Computed values

Calculations on a parallel bilayer of WSi2N4 in AbBcBbA BcCaCcB stacking (at -2% biaxial strain, sites lettered from the bottom, anions in capitals) with DFT (LDA) (remark: not checked against measurements) yield an interlayer spacing between the facing atomic planes of 3.014 Å, an electrostatic potential step (vacuum above minus below) of 107.1 mV, an interlayer shear mode of rigid layers of 12.9 cm-1, an interlayer breathing mode of rigid layers of 22.7 cm-1 and a mean electrostatic potential at the upper layer's atoms minus the lower's of 104.4 mV. With ωB97M-V/SMD//B3LYP-D4 with no outer waters, we obtain for the aqueous equilibrium [Sn(C2H4O2)(OH)(H2O)2]⁺ + C2H3O2⁻ ⇌ [Sn(C2H3O2)2(H2O)2] + H2O (ligand, in any protonation state: acetate) (remark: this method missed its lab check; the method's mean absolute error on like measurements is 9.3 log units) a log10 of the binding constant at 25 °C of 9.1 and a standard Gibbs energy of reaction at 25 °C of -51.8 kJ/mol. Calculations on a Sc atom occupying a Hf lattice site (ScHf) in ordered Hf0.5Zr0.5O2 [Pc] (polar orthorhombic phase, Hf and Zr in alternate (001) planes, charge +1, spin 1, about C1 symmetry, nucleus: O with 1 Hf at 2.03 Å, 1 Sc at 2.14 Å and 1 Zr at 2.15 Å, 2.65 Å from the atom with the most spin) with DFT-HSE06 (remark: a lower, rearranged state exists) yield a principal ¹⁷O hyperfine value (smallest in size) of 0.07 MHz, a principal ¹⁷O hyperfine value (middle in size) of -5.42 MHz, a principal ¹⁷O hyperfine value (largest in size) of -14.1 MHz and a core-polarization part of the isotropic ¹⁷O hyperfine coupling of 5.31 MHz. Calculations on an ordered monolayer of the amine C10H6F17N (R-NH2 → RNH2*, R = 1H,1H,2H,2H-perfluorodecyl) on bare Al(111) (2.42 molecules per nm², 1 per cell) with r2SCAN+rVV10 on rev-vdW-DF2 geometries (remark: not checked against measurements; a thicker slab binds a little more weakly) yield a reaction energy per molecule (from the uncoated surface and the gas, negative if favourable) of -1.62 eV. With r2SCAN+rVV10, we obtain for a C atom (bonded to 3 C) of intact adsorbed Ru(EtCp)2 on clean, distorted cubic TaN(100) surface (adsorption density 0.65 nm⁻²) (remark: the thin slab distorts; the surface is metastable, as it has a lower form; a lower magnetic state wasn't used; partly dissociated, with a bond stretched by over 18%; a bond of the surface opens) a shortest bond length C-C of 1.39 Å, a longest bond length C-C of 1.49 Å and a height above the adsorbate-free surface's top heavy atom of 2.5 Å. With r2SCAN+rVV10, we obtain for a short-circuited IrO2(100)/HfO2(001)/IrO2(100) capacitor with a polar Pca2_1 film and O-terminated electrodes (8 cation planes thick, rutile IrO2 strained to fit the film, abrupt single-domain model, polarization counted from cubic fluorite, polarized from bottom to top, with one O moved from the film's outermost layer into the electrode at the top interface, one per 79 Å², neutral cell, planes counted from the interface that the polarization points away from) (remark: not checked against measurements; the electrode is strained by up to 5.1%; the film became distorted at an interface) a mean cation Bader charge in cation plane 1 of 2.64 e, a mean cation Bader charge in cation plane 2 of 2.66 e, a mean cation Bader charge in cation plane 3 of 2.66 e, a mean cation Bader charge in cation plane 4 of 2.66 e, a mean cation Bader charge in cation plane 5 of 2.66 e and a mean cation Bader charge in cation plane 6 of 2.65 e. Calculations on H2 on Cp-precovered Mo(321) (2.4 Cp/nm²) (surface cell area 1.67 nm²) with rev-vdW-DF2 (remark: this method missed its lab check on clean surfaces; it may split as it lands; the layer has a lower arrangement that the search missed; the clean surface's cell may differ in width) yield a change in adsorption energy from the clean surface (positive if weaker) of 0.05 eV. With RPBE on rescaled r2SCAN geometries, we obtain for cleavage fracture on a (0001) plane decorated with Au_Ru substitutional defects in Ru [P63/mmc] (3.95 Au atoms/nm² (1 per 4 primitive surface cells), charge-neutral supercell, cleaved between atomic layers 2.13 Å apart) (remark: the same calculation in r2SCAN missed its lab check) a change in the relaxed work of separation per Au atom (its segregation energy from the crystal to the new surface, negative if it embrittles) of -1.67 eV and a relative change in the relaxed work of separation (from the pure crystal's) of -21.3 %. Calculations on Pt_4 cluster on monolayer MoSe2 (unreacted with the surface) with DFT-PBEsol (remark: the same calculation in r2SCAN+rVV10 missed its lab check) yield an energy of the heaped or upright form less the flat-lying form of -1.34 eV. Calculations on Co interstitial in a-As2Se3 (0 charge state, average over supercells) with DFT-r2SCAN (remark: a learned potential made the glass) yield a Bader charge of Co (at the transition state of migration) of 0.65 e, a net spin moment (at the transition state of migration) of 2 μB, a distance from Co to its nearest atom (at the transition state of migration) of 2.37 Å and a strain energy of the glass (at the transition state of migration) of 1.68 eV. Calculations on the reaction Cu(hfac)2(g) + 4 H2O(g) → Cu(s) + Hhfac(g) + 3 CO2(g) + C2H2(g) + 6 HF(g) (Hhfac: hexafluoroacetylacetone (enol), hfac: hexafluoroacetylacetonate) with RPBE//rev-vdW-DF2 (remark: this method missed its lab check, putting depositions too far uphill) yield an electronic reaction energy of -1.73 eV, a reaction free energy with each gas at 1 bar (200 °C) of -6.43 eV, a reaction free energy with each gas at 1 bar (300 °C) of -7.33 eV and a reaction free energy with each gas at 1 bar (400 °C) of -8.24 eV. Calculations on gaseous BMe(NEtMe) (name: (ethylmethylamido)(methyl)boron) with binary-encounter-Bethe (BEB) theory on G0W0 levels//ωB97X-D3(BJ) (remark: not checked against measurements) yield a total electron-impact ionization cross section at 8 eV of 0.136 Å², a total electron-impact ionization cross section at 10 eV of 0.511 Å², a total electron-impact ionization cross section at 12 eV of 1.04 Å², a total electron-impact ionization cross section at 15 eV of 2.48 Å², a total electron-impact ionization cross section at 20 eV of 6.19 Å² and a total electron-impact ionization cross section at 30 eV of 11.6 Å².